At the DFT (r2SCAN) level, a scheelite-type AgReO4(001) slab (8.5 Å thin film) shows an EA of 5.2 eV. At the r2SCAN+SOC level, the (100) surface of LaAgAl3 [I4mm] (13.1 Å film) shows a WF of 4.0 eV.